Task: estimate the GAM result for orthorhombic Ag3 Cu5 [#65].
Answer: density of states within about 0.4 eV of the Fermi energy 0.283 states/eV per atom

Task: estimate the rVV10 result for In4SSeTe4 [Cm].
Answer: density of states within about 0.4 eV of the Fermi energy 0.297 states/eV per atom

Task: estimate the r2SCAN meta-GGA result for Zr3VMo2Ge4 [Amm2].
Answer: density of states within about 0.4 eV of the Fermi energy 0.545 states/eV per atom, Hill-averaged shear modulus G_H 94.88 GPa, modulus of elasticity (Hill average) 239.1 GPa, excess enthalpy over a mechanical mixture of P4/mbm V2MoGe2 and P4/mbm Zr2MoGe2 39.32 meV atom⁻¹, Voigt-Reuss-Hill Poisson ratio ν_VRH 0.260 and longitudinal sound velocity v_l (polycrystalline) 6.100 km/s

Task: estimate the r2SCAN meta-GGA result for Sn_Al in cubic Al1 Co1 Hf1 Ru1 [#216] (1 in every 8 substituted).
Answer: density of states within about 0.4 eV of the Fermi energy 0.366 states/eV per atom

Q: What does r2SCAN meta-GGA give for L12 CrNi3 [#221]?
A: The density of states within about 0.4 eV of the Fermi energy is 1.158 states/eV per atom, the spin polarization ratio near the Fermi energy is 64.82 %, the Hill-averaged shear modulus G_H is 95.71 GPa, the modulus of elasticity (Hill average) is 246.9 GPa, the elastic modulus C11 is 262.3 GPa and the elastic modulus C12 is 162.7 GPa.

Q: What does N12 give for Pb_Si (5-fold site) in tetragonal Mg5 Si3 [#140] (4.17% Pb doping)?
A: The density of states within about 0.4 eV of the Fermi energy is 0.348 states/eV per atom.

Task: estimate the DFT (PBEsol) result for P_i^{0} in trigonal Ni2 P2 Sc1 [#164] (periodic cell with 30 atoms).
Answer: density of states within about 0.4 eV of the Fermi energy 0.590 states/eV per atom

Q: What does DFT-LDA give for Ag_Au (7-fold site) in monoclinic Au3 Sb2 Sn2 [#12] (1 in every 12 substituted)?
A: The density of states within about 0.4 eV of the Fermi energy is 0.430 states/eV per atom.

Q: What does DFT (PBEsol) give for V_Sn^{0} in tetragonal Cu4 Ge3 Sn1 Sr2 [#115] (periodic cell with 40 atoms)?
A: The density of states within about 0.4 eV of the Fermi energy is 0.422 states/eV per atom.

Q: What does r2SCAN+SOC give for a neutral La vacancy (8-fold site) in Mg3La4Ag [P4/mmm] (32-atom cell)?
A: The density of states within about 0.4 eV of the Fermi energy is 1.037 states/eV per atom.

Q: What does HSE06 hybrid DFT give for S_P in cubic P3 Ti4 [#220] (1 in every 12 substituted)?
A: The density of states within about 0.4 eV of the Fermi energy is 0.528 states/eV per atom.

Task: estimate the r2SCAN meta-GGA result for orthorhombic As2 P1 Y3 [#71].
Answer: density of states within about 0.4 eV of the Fermi energy 0.086 states/eV per atom

Q: What does HISS give for rhombohedral Ba1 F1 O2 [#160]?
A: The density of states within about 0.4 eV of the Fermi energy is 0.742 states/eV per atom.

Q: What does DFT-LDA give for V_Al^{0} (site 1 of 2) in orthorhombic Al4 Ga1 Se7 [#31] (periodic cell with 24 atoms) (remark: doubtful: the average over energy may be far from the value at the Fermi level itself, and can even change the other way)?
A: The density of states within about 0.4 eV of the Fermi energy is 0.238 states/eV per atom.

Task: estimate the DFT (PBEsol) result for Al_Ni (next to 9 Ni and 3 Pd) in rhombohedral Ni4 Pd1 Pt2 [#160] (6.25% Al doping).
Answer: density of states within about 0.4 eV of the Fermi energy 1.394 states/eV per atom, spin polarization ratio near the Fermi energy -49.42 %, total spin magnetic moment of the cell 12.13 μB and largest atomic spin magnetic moment 0.799 μB

Task: estimate the r2SCAN+SOC result for Ti2In5 [P4/mbm].
Answer: density of states within about 0.4 eV of the Fermi energy 0.617 states/eV per atom

Q: What does r2SCAN meta-GGA give for Pd8PtTe6 [Pm] (middle pair)?
A: The density of states within about 0.4 eV of the Fermi energy is 0.517 states/eV per atom and the pairwise interaction energy ΔE_int (positive = repulsive) is -0.005 eV.

Task: estimate the DFT-LDA result for Au_Zr^{0} in tetragonal Au1 Ga1 Zr4 [#124] (periodic cell with 24 atoms).
Answer: density of states within about 0.4 eV of the Fermi energy 1.083 states/eV per atom

Q: What does DFT (PBEsol) give for Re_Mn in rhombohedral La2CoMnO6 (1 in every 4 substituted) (remark: doubtful)?
A: The density of states within about 0.4 eV of the Fermi energy is 0.404 states/eV per atom, the spin polarization ratio near the Fermi energy is -66.74 %, the total spin magnetic moment of the cell is 17.65 μB and the largest atomic spin magnetic moment is 2.632 μB.

Q: What does DFT (PBEsol) give for Ir_In^{0} in tetragonal In1 Ir2 Mg1 [#123] (periodic cell with 32 atoms)?
A: The density of states within about 0.4 eV of the Fermi energy is 0.466 states/eV per atom.

Task: estimate the MS0 result for V_Ir^{0} (site 2 of 3) in tetragonal As3 Ir4 La2 Sb1 [#115] (periodic cell with 30 atoms).
Answer: density of states within about 0.4 eV of the Fermi energy 0.488 states/eV per atom

Q: What does r2SCAN meta-GGA give for Br_S (site 7 of 8) in trigonal Hf1 Nb1 S8 Sn2 [#156] (1 in every 24 substituted) (remark: doubtful: the cells may differ in a second way, such as a distortion that only some of them made, so their differences needn't come from the stated change)?
A: The density of states within about 0.4 eV of the Fermi energy is 0.290 states/eV per atom.

Task: estimate the DFT (PBEsol) result for Zn_Cu in tetragonal Ag2 Cu1 Sb1 Te4 [#121] (1 in every 5 substituted).
Answer: density of states within about 0.4 eV of the Fermi energy 0.447 states/eV per atom

Task: estimate the r2SCAN meta-GGA result for orthorhombic Hf1 Mo9 Ti2 [#71].
Answer: density of states within about 0.4 eV of the Fermi energy 0.660 states/eV per atom, Hill-averaged shear modulus G_H 85.08 GPa, modulus of elasticity (Hill average) 226.3 GPa, excess enthalpy over a mechanical mixture of Immm TiMo3 and Immm HfMo3 4.988 meV atom⁻¹, Voigt-Reuss-Hill Poisson ratio ν_VRH 0.330 and longitudinal sound velocity v_l (polycrystalline) 5.835 km/s

Task: estimate the r2SCAN meta-GGA result for Zr substituting for La in La3HfSb5 [P63/mcm] (1 in 12) (remark: doubtful: the average over energy may be far from the value at the Fermi level itself, and can even change the other way).
Answer: density of states within about 0.4 eV of the Fermi energy 0.286 states/eV per atom

Q: What does rev-vdW-DF2 give for Ta3Nb4CN6 [I4mm]?
A: The density of states within about 0.4 eV of the Fermi energy is 0.414 states/eV per atom.

Task: estimate the r2SCAN meta-GGA result for V_Ta^{0} in monoclinic Mo1 Ru5 Ta2 W2 [#10] (periodic cell with 30 atoms).
Answer: density of states within about 0.4 eV of the Fermi energy 0.480 states/eV per atom

Q: What does DFT (PBEsol) give for Mo_W in hexagonal C1 Cr2 N3 W2 [#187] (5.56% Mo doping)?
A: The density of states within about 0.4 eV of the Fermi energy is 0.542 states/eV per atom.

Task: estimate the r2SCAN meta-GGA result for hexagonal Ag7 Pd1 Pt1 [#174].
Answer: density of states within about 0.4 eV of the Fermi energy 0.313 states/eV per atom and excess enthalpy over a mechanical mixture of P-62m Pd2Ag7 and P-62m Pt2Ag7 -0.523 meV atom⁻¹

Task: estimate the r2SCAN meta-GGA result for monoclinic Al5 Co1 Ni1 Ti4 [#6].
Answer: density of states within about 0.4 eV of the Fermi energy 0.553 states/eV per atom, Hill-averaged shear modulus G_H 79.25 GPa, modulus of elasticity (Hill average) 196.3 GPa, excess enthalpy over a mechanical mixture of P2/m Ti4Co2Al5 and P2/m Ti4Ni2Al5 -2.990 meV atom⁻¹, Voigt-Reuss-Hill Poisson ratio ν_VRH 0.238 and longitudinal sound velocity v_l (polycrystalline) 7.257 km/s

Task: estimate the r2SCAN+SOC result for Br_I in rhombohedral I1 Mo3 S3 [#148] (1 in every 4 substituted).
Answer: density of states within about 0.4 eV of the Fermi energy 0.566 states/eV per atom

Task: estimate the r2SCAN meta-GGA result for TiGa6 [P63/mmc].
Answer: density of states within about 0.4 eV of the Fermi energy 0.371 states/eV per atom